Calculated properties

crystal optics for second-harmonic generation (r2SCAN's bands, shifted to HSE06's gap) predicts that macedonite (lead titanate) (wavelength: 1064) has a 1064 nm birefringence of 0.058 and a shortest phase-matching SHG output wavelength of 632 nm.
crystal optics for second-harmonic generation (PBE's bands, shifted to HSE06's gap) gives CsSnCO3F in P-6m2 (wavelength: 1064) a 1064 nm birefringence of 0.138 and a shortest phase-matching SHG output wavelength of 402 nm.